PBEsol ΔSCF on HSE06 geometries gives a Si atom (bonded to 3 Si at 2.35 to 2.37 Å; 0.0 Å from the defect's centre; 0.6 Å into the Si from the interface) at a Si dangling bond (backed by three Si, a centre of the Pb family) (charge -1; 0.6 Å into the Si from the interface) in a stack of SiO₂/Si(110) interface (remark: atoms' shifts narrowly missed their lab check; one small model of the interface; the frozen core made Si's shifts 12% too large in test molecules) a Si 2p BE shift (zero at the mean line inside defect-free Si) of -1.33 eV, an initial-state term of the Si 2p XPS chemical shift, measured from the mean peak position within the Si layer of the defect-free model of -1.38 eV and a screening contribution to the Si 2p binding-energy shift with respect to the average inside the silicon without the defect of 0.05 eV.